Within LDA, Ga1 Pd1 Zr2 in No. 123 (remark: doubtful: it includes the strain energy of another functional's geometry) is found to have an enthalpy of formation of -0.62 eV per atom.
The neutral As vacancy (V_{As}) (site 1 of 3) in Al5 As3 In1 N3 in No. 8 (simulation box of 36 atoms) was studied in r2SCAN+D3(BJ), where its calculated energy gap between occupied and unoccupied states equals 0.000 eV.
Within PBEsol, a (001) film of FeNi2 (about 9 Å thick) is found to have an E_vac − EF of 4.82 eV.
The neutral P vacancy (V_{P}) (site 2 of 2) in ordered InP0.75Sb0.25 in No. 25 (32-atom supercell, referenced to the pure elements) was studied in r2SCAN+D3(BJ)-ATM, where its defect formation energy equals 2.74 eV.